Calculated properties

PET-MAD-S 1.6 (machine-learned potential) predicts that BaSiBr6 in Fm-3m has a compression modulus of 22 GPa.
r²SCAN+D4 predicts that C8H5ClN4 in P-1 has an E_f of 0.01 eV/atom.
WC gives Zr3As4 in I-43d a theoretical bandgap energy of 0.00 eV.
r2SCAN gives Y5O7 (yttrium oxide) in C2/m (uniaxial [010] strain of +4.5%) a cell parameter a of 10.89 Å, a b lattice parameter of 3.401 Å, a c-axis lattice parameter of 9.436 Å, a crystal density of 5.503 g cm⁻³, a mean nearest-neighbor separation of 2.276 Å and a minimum first-shell distance around Y of 2.212 Å.
WC gives BaPdZn3 in Pm-3m (at 4 GPa) a density of states within about 0.2 eV of the Fermi energy of 0.532 states/eV per atom.
PBEsol predicts that Ca2SrUO6 (calcium strontium uranium oxide) in R-3 has a volume per atom of 15.5 Å³/atom.
MACE-MPA-0 (machine-learned potential) gives WTa5Ti2 intermetallic in P-4m2 an elastic tensor component C44 of 36.56 GPa, a ν (Hill average) of 0.353, a longitudinal wave velocity of the polycrystalline aggregate of 4.111 km/s, a transverse acoustic velocity vT in polycrystalline form of 1.960 km/s and a Debye temperature from elastic wave velocities of 250.6 K.
rev-vdW-DF2 predicts that CrPt3Se8 in C2/m has an E_f of -0.38 eV/atom.